Simulation summary

r²SCAN+U predicts that selenate jarosite RbFe₃(SeO₄)₂(OH)₆ has an energy separation between the spin-up and spin-down valence band maxima of 0.51 eV and a fully spin-polarised energy range at the bottom of the conduction band of 0.14 eV.
r²SCAN predicts that Rb₂NaZnCl₅ (space group Cmc2₁, No. 36) has a r2SCAN band gap without spin-orbit coupling of 3.81 eV.
r²SCAN+U predicts that BaVMo₂O₈ (space group P3̄m1, No. 164) has a ratio of bulk modulus to shear modulus of 2.62, a longitudinal wave velocity of 4.76 km s⁻¹, a transverse speed of sound of 2.40 km s⁻¹, a mean acoustic wave velocity of 2.69 km s⁻¹, a Debye temperature of 312 K and an amorphous limit of the lattice thermal conductivity of 0.81 W/mK.
r²SCAN+rVV10 gives Ba₂IrNSe (space group P4/mmm, No. 123) a ΔEf of -1.30 eV per atom.
r²SCAN predicts that PdPtZnAl (space group F4̄3m, No. 216) has an electron occupation of the 4d subshell per palladium atom of 9.5, a mean energy of the filled palladium 4d states measured from the Fermi level of -3.70 eV, an electron occupation of the 5d subshell per platinum atom of 9.2, a mean energy of the filled platinum 5d states measured from the Fermi level of -3.96 eV, an electron occupation of the 3d subshell per zinc atom of 10 and a mean energy of the filled zinc 3d states measured from the Fermi level of -7.77 eV.
r²SCAN gives V₂CrRu₃ (space group Cmmm, No. 65) an atomic volume of 13.4 Å³/atom.
r²SCAN+rVV10 predicts that Cs₅AgPoO₂ (space group P4/mmm, No. 123) has a ΔEf of -1.11 eV per atom.
r²SCAN gives NiFe2Se4 (space group Cm) a ΔEf of -0.32 eV per atom.
r²SCAN+rVV10 gives Ba₃Sr₂As₃ (space group P6₃/mcm, No. 193) an absolute value of eQV_zz/h at the strontium nucleus of 5.96 MHz, a highest pure quadrupole resonance frequency of strontium of 0.994 MHz, a principal component of the electric field gradient at the arsenic site of -7.33 ×10²¹ V/m², a (Vxx − Vyy)/Vzz at the As site of 0.37, an absolute value of eQV_zz/h at the arsenic nucleus of 55.2 MHz and a highest pure quadrupole resonance frequency of arsenic of 28.2 MHz.
r²SCAN predicts that Ra2ZnMoO6 (space group Fm-3m) has an elastic stiffness constant C11 of 160 GPa, an elastic stiffness constant C12 of 120 GPa and an elastic stiffness constant C44 of 89.4 GPa.
r²SCAN gives Ta₄VRu₃ (space group P4/mmm, No. 123) a density of states at the Fermi energy of 0.50 per eV per atom.
r²SCAN gives Ba₂Au₆SnSb (space group C2/m, No. 12) an interband contribution to ε2 at 3 eV of 7.6 and an interband contribution to ε2 at 5 eV of 4.9.
r²SCAN predicts that Sc₃TaRh₁₂ (space group P4/mmm, No. 123) has an average net Bader charge per Sc atom of 1.61 e, an average net Bader charge per Ta atom of 1.62 e and an average net Bader charge per Rh atom of -0.54 e.
r²SCAN+U predicts that Y₂FeAlO₆ (space group P2₁/c, No. 14) has a ratio of bulk modulus to shear modulus of 1.91, a longitudinal wave velocity of 7.91 km s⁻¹, a transverse speed of sound of 4.39 km s⁻¹, a mean acoustic wave velocity of 4.89 km s⁻¹, a Debye temperature of 659 K and an amorphous limit of the lattice thermal conductivity of 1.9 W/mK.
r²SCAN+rVV10 predicts that C₁₃H₁₃AgN₂O₂S (space group P1̄, No. 2) has an atomic volume of 9.9 Å³/atom.
r²SCAN gives HfAu4Zn2 (space group R-3m) an interband contribution to ε2 at 0.5 eV of 87, an interband contribution to ε2 at 0.75 eV of 78, an interband contribution to ε2 at 1 eV of 46, an interband contribution to ε2 at 1.25 eV of 32, an interband contribution to ε2 at 1.5 eV of 20 and an interband contribution to ε2 at 2 eV of 17.
r²SCAN+rVV10 predicts that C₁₇H₁₃F₄NOS (space group P1̄, No. 2) has a ΔEf of -0.33 eV per atom.
r²SCAN gives MnCo₅ (space group P6̄2m, No. 189) an atomic volume of 11.2 Å³/atom.
HSE06 predicts that EuGa₂O(BO₃)₂ (space group C2, No. 5) has a calculated direct band gap of 2.03 eV.
HSE06 predicts that CsY(SeO₃)₂ (space group Pa3̄, No. 205) has a calculated Eg of 5.57 eV.
r²SCAN predicts that SrRh2Al8 (space group Pbam) has an electron occupation of the 4d subshell per rhodium atom of 8.5, a mean energy of the filled rhodium 4d states measured from the Fermi level of -3.68 eV, an electron occupation of the 3p subshell per aluminum atom of 2.2 and a mean energy of the filled aluminum 3p states measured from the Fermi level of -3.61 eV.
r²SCAN+rVV10 gives C₁₉H₁₈O₃ (space group P1̄, No. 2) a Bader volume averaged over C sites of 10.3 Å^3, a Bader volume averaged over H sites of 6.6 Å^3 and a Bader volume averaged over O sites of 15.1 Å^3.
r²SCAN+rVV10 predicts that CsBaPaS₄ (space group I4mm, No. 107) has a mn* parallel to the (001) plane of 2.1 m₀.
r²SCAN+SOC gives SrCa6O(PO4)4 (space group R-3m) a spin splitting ΔEVB of 0.00 meV, an α (VB spin splitting) of 0.00 eV Å, a spin splitting ΔCB of 0.00 meV and a spin-splitting coefficient α for conduction electrons of 0.00 eV Å.